Simulation summary

- adsorbed HBr on clean anatase-TiO₂(101), associative (non-dissociative) adsorption at 0.86 nm⁻²: r2SCAN+rVV10 (remark: at best metastable, as a reacted form is lower in r2SCAN+rVV10) shortest bond length between an Br atom of the adsorbate and an Ti atom of the surface 3.02 angstrom, largest adsorption-induced change in Br-H bond length 0.006 angstrom